Simulation summary

tetragonal UNiPN (P4/nmm) | HSE06 hybrid DFT | calculated band-gap energy 0.00 eV
triclinic Bi$_{2}$MgF$_{12}$ (P$\bar{1}$) | GW (G₀W₀@r²SCAN) | calculated band-gap energy 6.29 eV